DFT results

At the r2SCAN+U level, Ba5Ho8Mn4O21 [I4/m] shows a mean electron effective mass of 3.50 electron masses.

At the r2SCAN+rVV10 level, monoclinic AgLaSe₂ [P2₁/c, No. 14] shows a mean electron effective mass of 0.37 electron masses.

According to r2SCAN, rhombohedral Pu₃PtNa₃S₈ [R3̄m, No. 166] has a mean electron effective mass of 0.67 electron masses.

At the r2SCAN level, triclinic FrSbO₅H₄ [P1̄, No. 2] shows a mean electron effective mass of 0.45 electron masses.

At the r2SCAN+rVV10 level, Cs3SrCd2Br9 [P-3m1] shows a mean electron effective mass of 0.30 electron masses.

According to r2SCAN+U+rVV10, BeCrSnF6 [P1] has a mean electron effective mass of 2.10 electron masses.

According to r2SCAN+rVV10, orthorhombic RbCs₄Cl₅ [Immm, No. 71] has a mean electron effective mass of 0.43 electron masses.

According to r2SCAN+U+rVV10, triclinic MoCu₂RbBr₈ [P1̄, No. 2] has a mean electron effective mass of 5.60 electron masses.

According to r2SCAN+U, monoclinic CoCsPO₄ has a mean electron effective mass of 38.00 electron masses.

According to r2SCAN+U, LiCoF6 [P-1] has a mean electron effective mass of 19.00 electron masses.

According to r2SCAN+rVV10, cubic NbNaCs₂Br₆ [Fm3̄m, No. 225] has a mean electron effective mass of 10.00 electron masses.

At the r2SCAN level, tetragonal PdNaK₂F₆ [I4/mmm, No. 139] shows a mean electron effective mass of 2.90 electron masses.

At the r2SCAN+rVV10 level, Ba4Sb2SiS11 [Cmc21] shows a mean electron effective mass of 1.30 electron masses.

According to r2SCAN+rVV10, rhombohedral HgNa₂K₂Sb₂ [R3̄m, No. 166] has a mean electron effective mass of 0.36 electron masses.

According to r2SCAN+rVV10, monoclinic AcCeK₂Te₄ [P2/m, No. 10] has a mean electron effective mass of 30.00 electron masses.

According to r2SCAN, diopside-type MgCaGe₂O₆ has a mean electron effective mass of 0.41 electron masses.

According to r2SCAN, monoclinic TlH₂F₈As [C2/m, No. 12] has a mean electron effective mass of 1.00 electron masses.

According to r2SCAN+rVV10, orthorhombic Bi₂CaSr₂ [Ibam, No. 72] has a mean electron effective mass of 0.15 electron masses.

According to r2SCAN, orthorhombic UKO₃Br [Cmcm, No. 63] has a mean electron effective mass of 20.00 electron masses.

At the r2SCAN level, tetragonal CaSiN₂ [I4̄2d, No. 122] shows a mean electron effective mass of 1.70 electron masses.

Experiment gives PbS (Fm-3m) an electron mass of 0.1 m_e. At the r2SCAN+rVV10 level, hexagonal PbS [P6₃/mmc, No. 194] shows a mean electron effective mass of 0.21 electron masses.

According to r2SCAN+rVV10, triclinic PdSe₂S₄Br₂ [P1̄, No. 2] has a mean electron effective mass of 1.30 electron masses.

According to r2SCAN, tetragonal SnZn₂SiAs₄ [I4̄, No. 82] has a mean electron effective mass of 0.08 electron masses.

According to r2SCAN+U, hexagonal FeMn₃O₈ [P6₃mc, No. 186] has a mean electron effective mass of 8.70 electron masses.

At the r2SCAN+U level, monoclinic Cr₂MgGe₄O₁₂ [C2, No. 5] shows a mean electron effective mass of 1.80 electron masses.

At the r2SCAN level, rhombohedral K₂BaS₂O₈ [R3̄m, No. 166] shows a mean electron effective mass of 0.52 electron masses.

At the r2SCAN level, rhombohedral NbSrLi₃N₃ [R3̄, No. 148] shows a mean electron effective mass of 2.70 electron masses.

At the r2SCAN level, triclinic TaSb₃O₈ [P1, No. 1] shows a mean electron effective mass of 1.10 electron masses.

At the r2SCAN+rVV10 level, triclinic NaBrO₂·3H₂O [P1̄, No. 2] shows a mean electron effective mass of 1.50 electron masses.

At the r2SCAN level, Gd2TiMoO8 [I-4] shows a mean electron effective mass of 3.70 electron masses.

According to r2SCAN+rVV10, La3BSe6 [Cmc21] has a mean electron effective mass of 1.10 electron masses.

At the r2SCAN+U+rVV10 level, triclinic V₆O₅F₁₉ [P1, No. 1] shows a mean electron effective mass of 25.00 electron masses.